Computed values

| crystal | space group | theory | remark | result |
|---|---|---|---|---|
| PbPdYb | #189 | r2SCAN | - | field gradient Vzz (Pb) -27.4 ×10²¹ V/m²; field gradient's asymmetry (Pb) 0.32 |
| Sr2Pb2SmCu3O8 | P4/mmm | HSE06 | 4f moments left out | sizes of the largest moments within atomic spheres (Cu) 0.68 μB |